| crystal | symmetry | case | method | energy of hydrolysis to NH3 [eV per H₂O] |
|---|---|---|---|---|
| Ca3N2 | R-3c | anion: N | DFT (r2SCAN) | -4.16 |